* tungsten molybdenum sulfide WMo3S8 (space group No. 194): LDA (remark: doubtful: it includes the strain energy of another functional's geometry) ΔE_f -1.08 eV per atom
* GeBi2Se2Te2 (space group Imm2): PBEsol ΔE_f -0.13 eV per atom
* Ge6SSe2Te3 (space group No. 5): LDA (remark: doubtful: it includes the strain energy of another functional's geometry) ΔE_f -0.12 eV per atom
* indium aluminum nitride In3AlN4 (space group No. 8): PET-OMat-S (machine-learned potential) ΔE_f -0.28 eV per atom
* strontium magnesium iridium oxide Sr2MgIrO6 (space group No. 225): LDA ΔE_f -2.58 eV per atom
* BiScYLaO6 (space group No. 6): LDA (remark: doubtful: it includes the strain energy of another functional's geometry) ΔE_f -3.00 eV per atom
* cubic HfPbO3, started as Pmmm: SevenNet-0 (machine-learned potential) ΔE_f -2.58 eV per atom
* intermetallic CoMg2 (space group No. 164): PBE ΔE_f 0.23 eV per atom
* α-LiFeO2-type InLiO2: PBEsol ΔE_f -1.81 eV per atom
* magnesium zinc oxide MgZn4O5 (space group No. 160): PBEsol ΔE_f -1.72 eV per atom
* B2 InRh: RPBE ΔE_f -0.35 eV per atom
* lead titanium niobium oxide Pb2TiNbO6 (space group No. 25): MACE-MPA-0 (machine-learned potential) ΔE_f -2.27 eV per atom
* MgGeN2 (space group No. 160): PW91 ΔE_f -0.49 eV per atom
* Al3B5N8 (space group No. 25): rev-vdW-DF2 ΔE_f -0.96 eV per atom
* gold scandium oxide AuScO2 (space group No. 99): MACE-MPA-0 (machine-learned potential) (remark: doubtful: it includes the strain energy of another functional's geometry) ΔE_f -1.55 eV per atom
* Ga2Al2PSb3 (space group P-4m2): PBEsol ΔE_f -0.13 eV per atom
* indium gallium arsenide InGaAs2 (space group No. 156): PBE ΔE_f -0.26 eV per atom
* titanium molybdenum carbide TiMo3C4 (space group No. 156): rSCAN (remark: doubtful: it includes the strain energy of another functional's geometry) ΔE_f -0.04 eV per atom
* strontium hafnium zirconium oxide Sr2HfZrO6 (space group No. 38): PBEsol ΔE_f -3.42 eV per atom
* W3Re (space group R-3m): LDA ΔE_f 0.06 eV per atom
* barium ruthenium iron oxide Ba2RuFeO6 (space group No. 164): PBE+U ΔE_f -2.33 eV per atom
* SbB5P6 (space group No. 38): PBE (remark: doubtful: it includes the strain energy of another functional's geometry) ΔE_f 0.46 eV per atom
* BiSbSeTe2 (space group R3m): PBE+D3(BJ) ΔE_f -0.24 eV per atom
* lead titanium hafnium oxide PbTi2HfO6 (space group No. 123): PBEsol ΔE_f -2.35 eV per atom